Computed values

We ran r2SCAN on tetragonal In<sub>2</sub>HgGeN<sub>4</sub> (I-42m, no. 121) and found that its D<sub>calc</sub> is 7.99 g/cc, its E<sub>hull</sub> (compound itself excluded from the hull) is 181 meV atom⁻¹ and its cohesive energy (E<sub>coh</sub>) is 3.46 eV/atom.
We ran r2SCAN on orthorhombic Ti<sub>3</sub>BN (Pmn2<sub>1</sub>, no. 31) and found that its net spin moment is 0.0 Bohr magnetons per atom.
We ran HSE06 on triclinic SnAgF<sub>6</sub> (P-1, no. 2) and found that its calculated smallest direct band-gap energy E<sub>g</sub>,dir is 2.98 eV and its calculated E<sub>gap</sub> with SO coupling is 2.87 eV.
When a hydrogen interstitial (H<sub>i</sub>) in orthorhombic Al<sub>2</sub>GaSb<sub>3</sub> (Imm2, no. 44) is calculated with r2SCAN+rVV10, against HSE06's band edges, the donor ionization energy is 1.00 eV, the energy of the defect's acceptor level (E<sub>VBM</sub> = 0) is 0.45 eV, the deepest defect level measured from the nearest band edge is 0.45 eV and the formation energy of interstitial H⁺ with the Fermi level at the valence band maximum is 1.42 eV.
When hexagonal NiLaLi (P-62m, no. 189) is calculated with r2SCAN, the bulk modulus is 47 GPa.
When triclinic Al<sub>7</sub>Ga<sub>8</sub>Cu<sub>15</sub>BiAgTe<sub>32</sub> (P1, no. 1) is calculated with HSEsol, the formation energy per atom is -0.4 eV/atom.
When layered MnLi<sub>2</sub>O<sub>3</sub> (C2/m, no. 12) is calculated with r2SCAN+U, the shear modulus G is 91 GPa and the Young's modulus is 221 GPa.
When orthorhombic Ta<sub>5</sub>HfN<sub>10</sub> (Amm2, no. 38) is calculated with r2SCAN, the formation energy per atom is -1.3 eV/atom.